Simulation summary

Within DFT-PBEsol, the Ag_Rh defect (14-fold site) in Rh5Y2As2 in P4/mmm, no. 123 (1 in 20) is found to have a ΔE_sub of 0.05 eV.
Within DFT-PBEsol, the Fe_Si defect in MgCa2BaSi2O8 in P-3, no. 147 (1 in 6) is found to have a ΔE_sub of 6.38 eV.
The Co_Ru defect (13-fold site) in Ru3MoSi2 in P4/mmm, no. 123 (1 in 12) was studied in DFT (r2SCAN), where its ΔE_sub equals 0.62 eV.
Within TPSS, the Br_Cl defect in SrHOCl in P63mc, no. 186 (1 in 8) (remark: doubtful: it includes the strain energy of another functional's geometry) is found to have a ΔE_sub of 0.42 eV.